Q: What does LDA give for Ca2AsCl (P3m1) (remark: doubtful)?
A: The hole mass (harmonic mean over directions) is 0.993 m_e.

Q: What does HSE06@PBE give for a neutral Se-on-S antisite (Se(S)) in Y2SSe2 (P-6m2) (35-atom supercell, -1% in-plane biaxial strain, (0001)-oriented in the ordered crystal's frame)?
A: The theoretical widest gap near the Fermi level is 1.777 eV and the theoretical gap between filled and empty levels is 1.777 eV.

Q: What does PBE give for Sn substituting for Al (site 1 of 3) in GaAl3O6 (R3) (1 in 12)?
A: The net spin moment of the cell is 0.926 μB and the largest spin moment on one atom is 0.705 μB.

Task: estimate the optB88-vdW result for ordered Hf0.5Zr0.5SeTe (P3m1) (remark: doubtful: it includes the strain energy of another functional's geometry).
Answer: energy of formation -1.2 eV/atom

Task: estimate the vdW-DF-cx result for a nanosheet of MgIn2Se4 (R-3m) (1-layer).
Answer: electron affinity 4.5 eV

Q: What does LDA give for a sheet of In3Te4 (R-3m) (2 layers)?
A: The cleavage energy is 0.3 J/m2.

Task: estimate the PBE result for a (100) slab of PdNiGeSi (Pmn21) (5.0 Å thick film).
Answer: density of states within about 0.2 eV of the Fermi level 0.387 states/eV per atom

Task: estimate the r2SCAN result for a nanosheet of ordered MoS1.5Se0.5 (Pm) (1-layer) (remark: doubtful).
Answer: ionization energy 5.8 eV

Task: estimate the PBEsol result for a (100) slab of TaWN2 (Imm2) (7.3 Å thick film) (remark: doubtful: it includes the strain energy of another functional's geometry).
Answer: surface energy 2.8 J/m2

Q: What does HSE06@PBE give for the (010) surface of Na3AlGeSe (Ima2) (13.8 Å film)?
A: The ionization energy is 2.9 eV.

Task: estimate the PBE result for Ta3Co3Ge2Si (P-62m).
Answer: theoretical band gap 0.0 eV

Task: estimate the PET-OMat-S (machine-learned potential) result for a (10-10) slab of L11 NiCu (R-3m) (5.0 Å thick film).
Answer: surface energy 2.1 J/m2

Q: What does rev-vdW-DF2 give for Al incorporated on the Sn sublattice (Al(Sn)) (site 1 of 3) in CuSn3O4 (P4mm) (1 in every 12 substituted)?
A: The density of states within about 0.4 eV of the Fermi level is 0.116 states/eV per atom.

Q: What does PBE+D3(BJ) give for a nanosheet of ordered VOCl0.5Br0.5 (Pmm2) (1-layer)?
A: The density of states at the Fermi level is 0.830 states/eV per atom, the spin polarisation near the Fermi level is 100 % and the largest spin moment on one atom is 1.906 μB.

Task: estimate the PBEsol result for a (11-20) slab of ordered Ga0.5Al0.5P (R3m) (5.8 Å thick film).
Answer: mean distance to the nearest neighbour 2.337 Å, distance between the film's outermost nuclei 4.261 Å and shortest distance between two atoms 2.317 Å

Task: estimate the PBEsol result for a (010) slab of Sn3Ge3SeS2Te3 (Cm) (18.6 Å thick film).
Answer: theoretical smallest direct gap 0.503 eV